Calculated properties

r²SCAN+rVV10 gives the reaction Si-O + H2 → Si-H + H-O of one molecule with one Si-O bond in amorphous SiOₓ with x = 1.75 (modelled as Si40O70) (at one 1.63 Å bond picked for a low product, with the attacked Si bonded to 4 O, and the leaving O to 2 Si at an angle of 139° to the bond) (remark: this method missed its lab check on reaction energies; the glass is a bond-switching model) a reaction free energy ΔG (T = 25 °C, p = 1 bar for each gas) of 0.93 eV, a reaction free energy ΔG (T = 400 °C, p = 1 bar for each gas) of 1.39 eV and a reaction free energy ΔG (T = 900 °C, p = 1 bar for each gas) of 2.01 eV.

r²SCAN+rVV10 predicts that the reaction Al-O + HCl → Al-Cl + H-O of one molecule with one Al-O bond in Zr2Al2O7 with an amorphous structure (at one 1.74 Å bond between the attacked Al (bonded to 4 O) and the leaving O (bonded to 2 Al and 1 Zr, at 115° and 129° to the bond), selected for its low transition state) (remark: this method missed its lab check on reaction energies; a learned potential made the glass; other bonds change too; the search is unsure in glasses with a metal; the molecule splits at another bond first; the attacked bond doesn't fully break) has a reaction free energy ΔG (T = 25 °C, p = 1 bar for each gas) of 0.58 eV, a reaction free energy ΔG (T = 400 °C, p = 1 bar for each gas) of 1.20 eV and a reaction free energy ΔG (T = 900 °C, p = 1 bar for each gas) of 2.01 eV.

r²SCAN+rVV10 gives the reaction Ga-O + NH3 → Ga-NH2 + H-O of one molecule with one Ga-O bond in Ga2O3 with an amorphous structure (for cleavage of one 1.79 Å bond chosen for its low transition- and final-state energies, with attack on Ga bound to 4 O and the leaving O bridging 2 Ga at 103°) (remark: this method missed its lab check on reaction energies; a learned potential made the glass; other bonds change too; the search is unsure in glasses with a metal; the attacked bond doesn't fully break; includes a lasting rearrangement of the glass) a reaction free energy ΔG (T = 25 °C, p = 1 bar for each gas) of -0.59 eV, a reaction free energy ΔG (T = 400 °C, p = 1 bar for each gas) of 0.04 eV and a reaction free energy ΔG (T = 900 °C, p = 1 bar for each gas) of 0.85 eV.

r²SCAN+rVV10 predicts that the reaction La-O + H2 → La-H + H-O of one molecule with one La-O bond in La2Si2O7 with an amorphous structure (one typical site: 2.43 Å bond, attacked La with 8 O neighbors, leaving O with 1 Si and 2 La neighbors, angles to the bond 108° and 157°) (remark: this method missed its lab check on reaction energies; a learned potential made the glass; other bonds change too; the search is unsure in glasses with a metal; the attacked bond doesn't fully break) has a reaction free energy ΔG (T = 25 °C, p = 1 bar for each gas) of 2.19 eV, a reaction free energy ΔG (T = 400 °C, p = 1 bar for each gas) of 2.69 eV and a reaction free energy ΔG (T = 900 °C, p = 1 bar for each gas) of 3.37 eV.

r²SCAN+rVV10 predicts that the reaction Si-CH3 + HBr → Si-Br + CH4 of one molecule with one Si-CH3 bond in amorphous hydrogenated silicon carbide (a-SiC:H) containing 42 at.% hydrogen (Si40C44H60 model) (attack at Si in 4-fold C coordination, breaking a typical 1.89 Å bond to C, which has 3 H and 1 Si nearest neighbors and bond angles of 111°, 111° and 112° with that bond) (remark: this method missed its lab check on reaction energies; the glass is a bond-switching model) has a reaction free energy (25 °C, 1 bar of each gas, by-product in the gas phase) of -1.18 eV, a reaction free energy (400 °C, 1 bar of each gas, by-product in the gas phase) of -1.13 eV and a reaction free energy (900 °C, 1 bar of each gas, by-product in the gas phase) of -1.04 eV.

r²SCAN+rVV10 predicts that the reaction Si-O + NH3 → Si-NH2 + H-O of one molecule with one Si-O bond in Zn2SiO4 with an amorphous structure (reaction at Si in 4-fold O coordination, cleaving a representative 1.64 Å bond to O that is linked to 1 Si and 2 Zn at 121° and 125° to the cleaved bond) (remark: this method missed its lab check on reaction energies; a learned potential made the glass; other bonds change too; the search is unsure in glasses with a metal) has a reaction free energy ΔG (T = 25 °C, p = 1 bar for each gas) of 1.82 eV, a reaction free energy ΔG (T = 400 °C, p = 1 bar for each gas) of 2.49 eV and a reaction free energy ΔG (T = 900 °C, p = 1 bar for each gas) of 3.34 eV.

r²SCAN+rVV10 gives the reaction B-N + HBr → B-Br + H-N of one molecule with one B-N bond in amorphous BN with sp² bonding (one representative bond, d(B–N) = 1.46 Å, forming ∠B–N–B = 121° and 129°, attacked B bound to 3 N, leaving N to 3 B) (remark: this method missed its lab check on reaction energies; the glass is a bond-switching model; the molecule splits at another bond first; the attacked bond doesn't fully break) a reaction free energy ΔG (T = 25 °C, p = 1 bar for each gas) of 0.90 eV, a reaction free energy ΔG (T = 400 °C, p = 1 bar for each gas) of 1.50 eV and a reaction free energy ΔG (T = 900 °C, p = 1 bar for each gas) of 2.28 eV.

r²SCAN+rVV10 predicts that the reaction Si-O + H2 → Si-H + H-O of one molecule with one Si-O bond in Hf2Si2O5N2 with an amorphous structure (at one 1.59 Å bond picked as typical, with the attacked Si bonded to 2 O and 2 N, and the leaving O to 1 Si and 1 Hf at an angle of 171° to the bond) (remark: this method missed its lab check on reaction energies; a learned potential made the glass; the search is unsure in glasses with a metal; the attacked bond doesn't fully break) has a reaction free energy ΔG (T = 25 °C, p = 1 bar for each gas) of 1.84 eV, a reaction free energy ΔG (T = 400 °C, p = 1 bar for each gas) of 2.33 eV and a reaction free energy ΔG (T = 900 °C, p = 1 bar for each gas) of 2.99 eV.

r²SCAN+rVV10 gives the reaction Ge-Ge + H2 → Ge-H + H-Ge of one molecule with one Ge-Ge bond in GeSe with an amorphous structure (for a typical Ge–Ge bond of 2.72 Å, with 2 Se and 1 Ge neighbors on the attacked atom and 2 Se and 2 Ge on the leaving atom, whose other bonds make angles of 114°, 115° and 127° with this bond) (remark: this method missed its lab check on reaction energies; a learned potential made the glass) a reaction free energy ΔG (T = 25 °C, p = 1 bar for each gas) of 0.94 eV, a reaction free energy ΔG (T = 400 °C, p = 1 bar for each gas) of 1.44 eV and a reaction free energy ΔG (T = 900 °C, p = 1 bar for each gas) of 2.10 eV.

r²SCAN+rVV10 predicts that the reaction Mg-O + HF → Mg-F + H-O of one molecule with one Mg-O bond in amorphous MgAl2O4 (at one 2.2 Å bond picked as typical, with the attacked Mg bonded to 5 O, and the leaving O to 2 Al and 2 Mg at angles of 90°, 95° and 106° to the bond) (remark: this method missed its lab check on reaction energies; a learned potential made the glass; other bonds change too; the search is unsure in glasses with a metal; the molecule falls apart with no barrier) has a reaction free energy ΔG (T = 25 °C, p = 1 bar for each gas) of -0.36 eV, a reaction free energy ΔG (T = 400 °C, p = 1 bar for each gas) of 0.22 eV and a reaction free energy ΔG (T = 900 °C, p = 1 bar for each gas) of 0.98 eV.

r²SCAN+rVV10 predicts that the reaction As-As + H2 → As-H + H-As of one molecule with one As-As bond in amorphous As2Se3 (at one 2.54 Å bond picked for a low product, with the attacked As bonded to 2 Se and 1 As, and the leaving As to 2 Se and 1 As at angles of 84° and 114° to the bond) (remark: this method missed its lab check on reaction energies; a learned potential made the glass) has a reaction free energy ΔG (T = 25 °C, p = 1 bar for each gas) of 0.58 eV, a reaction free energy ΔG (T = 400 °C, p = 1 bar for each gas) of 1.03 eV and a reaction free energy ΔG (T = 900 °C, p = 1 bar for each gas) of 1.62 eV.

r²SCAN+rVV10 predicts that the reaction Si-O + HCl → Si-Cl + H-O of one molecule with one Si-O bond in amorphous SiO_x network with stoichiometry x = 1.5 (represented by Si44O66) (for a single 1.66 Å bond selected for its low transition-state energy, attacked Si coordinated by 2 O and 2 Si, leaving O by 2 Si, Si–O–Si angle 145°) (remark: this method missed its lab check on reaction energies; the glass is a bond-switching model) has a reaction free energy ΔG (T = 25 °C, p = 1 bar for each gas) of 0.45 eV, a reaction free energy ΔG (T = 400 °C, p = 1 bar for each gas) of 1.00 eV and a reaction free energy ΔG (T = 900 °C, p = 1 bar for each gas) of 1.69 eV.

r²SCAN+rVV10 predicts that the reaction Si-O + HCl → Si-Cl + H-O of one molecule with one Si-O bond in densified amorphous SiO2 (at one 1.65 Å bond picked for a low transition state, with the attacked Si bonded to 4 O, and the leaving O to 2 Si at an angle of 116° to the bond) (remark: this method missed its lab check on reaction energies; the glass is a bond-switching model) has a reaction free energy ΔG (T = 25 °C, p = 1 bar for each gas) of 0.94 eV, a reaction free energy ΔG (T = 400 °C, p = 1 bar for each gas) of 1.50 eV and a reaction free energy ΔG (T = 900 °C, p = 1 bar for each gas) of 2.20 eV.

r²SCAN+rVV10 gives the reaction P-O + H2S → P-SH + H-O of one molecule with one P-O bond in B/P co-doped amorphous silica (3 B and 2 P per 14 Si, Si28B6P4O75 supercell) (one site chosen for a low-lying TS, bond length 1.58 Å, attacked P neighbors: 4 O, leaving O neighbors: 1 P + 1 Si, P–O–Si angle: 131°) (remark: this method missed its lab check on reaction energies; the glass is a bond-switching model) a reaction free energy ΔG (T = 25 °C, p = 1 bar for each gas) of 0.64 eV, a reaction free energy ΔG (T = 400 °C, p = 1 bar for each gas) of 1.27 eV and a reaction free energy ΔG (T = 900 °C, p = 1 bar for each gas) of 2.06 eV.

r²SCAN+rVV10 gives the reaction Al-O + H2 → Al-H + H-O of one molecule with one Al-O bond in Al2SiO5 with an amorphous structure (one typical site with d(Al–O) = 1.87 Å, CN(attacked Al) = 5 O, CN(leaving O) = 4 Al, ∠Al–O–Al = 84°, 123° and 138° to this bond) (remark: this method missed its lab check on reaction energies; a learned potential made the glass; other bonds change too; the search is unsure in glasses with a metal) a reaction free energy ΔG (T = 25 °C, p = 1 bar for each gas) of 2.81 eV, a reaction free energy ΔG (T = 400 °C, p = 1 bar for each gas) of 3.32 eV and a reaction free energy ΔG (T = 900 °C, p = 1 bar for each gas) of 4.02 eV.

r²SCAN+rVV10 predicts that the reaction Ga-O + HBr → Ga-Br + H-O of one molecule with one Ga-O bond in amorphous InGaZnO4 (at one 1.84 Å bond picked as typical, with the attacked Ga bonded to 4 O, and the leaving O to 2 Ga and 1 Zn at angles of 115° and 122° to the bond) (remark: this method missed its lab check on reaction energies; a learned potential made the glass; other bonds change too; the search is unsure in glasses with a metal; the molecule splits at another bond first; the attacked bond doesn't fully break) has a reaction free energy ΔG (T = 25 °C, p = 1 bar for each gas) of 2.27 eV, a reaction free energy ΔG (T = 400 °C, p = 1 bar for each gas) of 2.92 eV and a reaction free energy ΔG (T = 900 °C, p = 1 bar for each gas) of 3.77 eV.

r²SCAN+rVV10 gives the reaction Hf-O + H2O → Hf-OH + H-O of one molecule with one Hf-O bond in La2Hf2O7 with an amorphous structure (one representative 2.27 Å bond forming angles of 90°, 97° and 171° at O, with 6 O ligands on the attacked Hf and 2 Hf and 2 La on the leaving O) (remark: this method missed its lab check on reaction energies; a learned potential made the glass; other bonds change too; the search is unsure in glasses with a metal; the molecule falls apart with no barrier; the energy may include a settling of the glass) a reaction free energy ΔG (T = 25 °C, p = 1 bar for each gas) of 0.04 eV, a reaction free energy ΔG (T = 400 °C, p = 1 bar for each gas) of 0.70 eV and a reaction free energy ΔG (T = 900 °C, p = 1 bar for each gas) of 1.55 eV.